DFT results

Formula & Case & Theory & Remark & Result \\
\hline
an O vacancy with added 2 Cl near the interface of amorphous Al2O3 on amorphous InGaZnO4 & 0.6 Å into the amorphous Al2O3 from interface 1 & DFT-r2SCAN & one site in one model; one charge is only metastable; the glass itself may hold the carrier; the same calculation in HSE06 missed its lab check & defect level (+2/+1) above EV of a-InGaZnO4 0.20 eV; defect level (+2/0) above EV of a-InGaZnO4 0.01 eV; defect level (+1/0) above EV of a-InGaZnO4 -0.19 eV \\
nitrogen on oxygen's site with extra fluorine near the interface of amorphous SiO2 on amorphous InGaZnO4, model 2 & within non-crystalline InGaZnO4, 6.4 Å from interface no. 1 & TASK & one site in one model; a metastable level in HSE06; the glass itself may hold the carrier; its depth differs with its charge; the same calculation in HSE06 missed its lab check & defect level (-1/-2) above EV of a-InGaZnO4 0.04 eV \\